Calculated properties

r2SCAN+U predicts that tetragonal Mg2MoO4(110) (space group P4122, tetragonal) (on: anion) has a H adsorption energy at an anion site of -0.99 eV.
DFT (r2SCAN) gives monoclinic Ba4CuNiTi2O12(110) (space group C2/m, monoclinic) a H adsorption energy at an anion site of -2.57 eV.
DFT (r2SCAN) predicts that cubic silver orthophosphate(110) (space group P-43n, cubic) has a H adsorption energy at an anion site of -0.06 eV.
DFT (r2SCAN) predicts that monoclinic Ba2SrMoO6(11-1) (space group P21/c, monoclinic) has a H adsorption energy at an anion site of -0.34 eV.
DFT (r2SCAN) gives triclinic ThPa3V5Si3O28(001) (space group P1, triclinic) (on: anion) a H adsorption energy at an anion site of -1.76 eV.
DFT (r2SCAN) predicts that cubic Ce3CmO8(111) (space group Pm-3m, cubic) (on: anion) has a H adsorption energy at an anion site of -2.01 eV.
r2SCAN+U gives orthorhombic K2NaMoO5(102) (space group Pbcm, orthorhombic) (on: anion) a H adsorption energy at an anion site of -2.74 eV.
r2SCAN+U gives the (101) surface of NiTi11O24 (space group C2/m) a H adsorption energy at an anion site of -2.86 eV.
r2SCAN+rVV10 gives the (001) surface of V2O5 (space group P4/n) a H adsorption energy at an anion site of -0.47 eV.
DFT (r2SCAN) predicts that triclinic CuIn4Nb5O20(010) (space group P-1, triclinic) has a H adsorption energy at an anion site of -2.68 eV.
r2SCAN+U predicts that monoclinic Ba4CuTi3O12(100) (space group C2/m, monoclinic) (on: anion) has a H adsorption energy at an anion site of -2.17 eV.
r2SCAN+U predicts that the (11-2) surface of Y2MgNiO6 (space group P21/c) (on: anion) has a H adsorption energy at an anion site of -2.80 eV.
r2SCAN+U predicts that orthorhombic Cs3MoO5(011) (space group Ibam, orthorhombic) (on: anion) has a H adsorption energy at an anion site of -2.73 eV.
DFT (r2SCAN) predicts that monoclinic CrTi23O48(001) (space group Cm, monoclinic) (on: anion) has a H adsorption energy at an anion site of -1.54 eV.
r2SCAN+U predicts that triclinic Sr4MgV3O13(100) (space group P-1, triclinic) (on: anion) has a H adsorption energy at an anion site of -2.91 eV.
r2SCAN+U gives rhombohedral Y3MoO6(0001) (space group R-3, rhombohedral) a H adsorption energy at an anion site of -0.52 eV.